Computed values

Ag2PbMnCl6 (R-3), (11-20) surface, 13.3 Å film
functional: DFT-r2SCAN
conduction band minimum below the vacuum level: 3.50 eV

In4P3Sb (R3m), (11-20) surface, 4.3 Å film
functional: SCAN+rVV10
conduction band minimum below the vacuum level: 3.58 eV

(11-20) Ra2AsI surface (R-3m, rhombohedral), film thickness 4.9 Å
functional: DFT-PBEsol
conduction band minimum below the vacuum level: 1.98 eV

WMoSe2Te2 (C2/m), sheet, 1 layer
functional: rev-vdW-DF2
remark: doubtful
conduction band minimum below the vacuum level: 4.28 eV

(110) chalcopyrite CuBSe2 surface, film thickness 9.3 Å
functional: r2SCAN+D3(BJ)-ATM
conduction band minimum below the vacuum level: 3.91 eV

silver thiogallate (AgGaS2) (Pmn21, orthorhombic), (100) face, film thickness 3.9 Å
functional: DFT-HSE06
conduction band minimum below the vacuum level: 3.22 eV

ordered W0.5Mo0.5Se0.5Te1.5, free-standing 2D crystal
functional: DFT-HSE06
remark: doubtful
conduction band minimum below the vacuum level: 3.85 eV

zinc metasilicate (ZnSiO3) (Pnc2, orthorhombic), (010) face, film thickness 7.2 Å
functional: DFT-PBEsol
conduction band minimum below the vacuum level: 3.97 eV

ferruccite (NaBF4) (Cmcm), (100) surface, 3.4 Å film
functional: DFT-PBEsol
conduction band minimum below the vacuum level: 1.54 eV

(100) ordered SnS0.2Se0.8 surface (I4/mmm, tetragonal), film thickness 8.4 Å
functional: DFT-PBEsol
conduction band minimum below the vacuum level: 3.90 eV

platinum pernitride (PtN2), (001) slab, approx. thickness 12 Å, Sb instead of the outermost N
functional: TM
conduction band minimum below the vacuum level: 3.84 eV

FeC6Sn2N6 (P-3, trigonal), free-standing 2D crystal, 2 layers thick
functional: r2SCAN+D3(BJ)
conduction band minimum below the vacuum level: 1.54 eV